Simulation summary

Formula; Space group; System; Theory; Remark; Result
ordered PbS0.5Te0.5; R3m, #160; (11-20) surface plane, 10.6 Å thin film; HISS; -; electron affinity χ 3.24 eV
HfTa5C6; P4/mmm; Si substituting for C (site 3 of 4), 1 in 24; DFT-HSE06; -; DOS within ~0.4 eV of E_F 0.245 states/eV per atom
Pb3SnO6; R-3; As substituting for Sn, 1 in 4; AM05; doubtful: it includes the strain energy of another functional's geometry; substitution energy E_sub 1.31 eV
AlCu2Ni3; C2/m, #12; -; HISS; -; theoretical band gap 0.00 eV